Calculated properties

[HISS] Zr3C [Immm]: electronic DOS in a window of about ±0.2 eV centered on the Fermi energy = 0.619 states/eV per atom, average vF = 3.865 10⁵ m/s
[DFT (r2SCAN)] Ti5Ge [Cmmm]: electronic DOS in a window of about ±0.2 eV centered on the Fermi energy = 0.958 states/eV per atom
[DFT (LDA)] Nb4N5 [I4/m], +1.5% uniaxial strain parallel to [100]: electronic DOS in a window of about ±0.2 eV centered on the Fermi energy = 0.232 states/eV per atom
[hybrid DFT (HSE06)] ScHfN2 [P63/mmc]: electronic DOS in a window of about ±0.2 eV centered on the Fermi energy = 0.221 states/eV per atom
[hybrid DFT (HSE06)] inverse perovskite La3InO, P = 0.5 GPa: electronic DOS in a window of about ±0.2 eV centered on the Fermi energy = 0.477 states/eV per atom
[hybrid DFT (HSE06)] Zr2Ga [I4/mmm]: electronic DOS in a window of about ±0.2 eV centered on the Fermi energy = 0.540 states/eV per atom, average vF = 5.041 10⁵ m/s
[mBEEF] Rh7Ga [Fm-3m]: electronic DOS in a window of about ±0.2 eV centered on the Fermi energy = 0.943 states/eV per atom
[DFT (r2SCAN)] D022 TaPd3 [I4/mmm], +3.6% uniaxial strain along [100]: electronic DOS in a window of about ±0.2 eV centered on the Fermi energy = 0.355 states/eV per atom, average vF = 5.429 10⁵ m/s, ΔE vs. the undeformed cell = 9.468 meV per atom, uniaxial stress (tension positive) = 5.593 GPa